Computed values

Compound & Space group & Functional & Threshold energy for direct absorption of 1 per micrometer [eV] & Theoretical excess of the optical onset over the energy gap [eV] & Threshold energy for direct absorption of 10 per micrometer [eV] & 589 nm absorption coefficient due to k-conserving transitions [per μm] & Maximum theoretical PV efficiency for a 0.5-micrometer-thick absorber (direct absorption only) [%] \\
\hline
C$_{7}$H$_{9}$NO & Pc & r2SCAN+rVV10 shifted to the HSE06 gap & 4.78 & 0.09 & 4.79 & 0.00 & 0.0 \\
Bi$_{7}$LaO$_{24}$Ti$_{6}$ & P1 & r2SCAN shifted to the HSE06 gap & 4.26 & 0.45 & 4.64 & 0.00 & 0.0 \\
C$_{5}$H$_{11}$Cl$_{2}$N$_{3}$ & P2$_{1}$ & r2SCAN+rVV10 shifted to the HSE06 gap & 5.72 & 0.01 & 5.80 & 0.00 & 0.0 \\
F$_{8}$Lu$_{2}$Pb & C2/m & r2SCAN shifted to the HSE06 gap + spin-orbit coupling & 6.29 & 0.06 & 6.48 & 0.00 & 0.0 \\
magnesite (CMgO$_{3}$) & R$\bar{3}$c & r2SCAN shifted to the HSE06 gap & 7.75 & 0.59 & 8.16 & 0.00 & 0.0 \\
RbFeAs2O7 & P-1 & r2SCAN+U shifted to the HSE06 gap & 4.25 & 0.03 & 4.41 & 0.00 & 0.0 \\
Br$_{6}$H$_{2}$Si & C2/c & r2SCAN+rVV10 shifted to the HSE06 gap & 5.44 & 0.15 & 5.71 & 0.00 & 0.0 \\
NaTl(BF4)2 & P-3 & r2SCAN shifted to the HSE06 gap + spin-orbit coupling & 7.10 & 0.07 & 7.10 & 0.00 & 0.0 \\